Calculated properties

amorphous Al2O3 with 7.2 F atoms/nm², surface Al atom (bonded to 4 O and F, and to N of the adsorbate; 1.7 Å below the adsorbate-free surface's top heavy atom) beside intact adsorbed aniline, coverage 0.90 per nm² by HSE06 ΔSCF on r2SCAN+rVV10 geometries (remark: its lab check passed, but had no case like this; one small patch, and a learned potential made the glass; the surface is metastable, as it has a lower form; its calibration, in a metal, may not carry over; a bond of the surface opens) -> Al 2p3/2 binding energy (referenced to the vacuum level of the adsorbate-free surface, calibrated to one measured line) 81.51 eV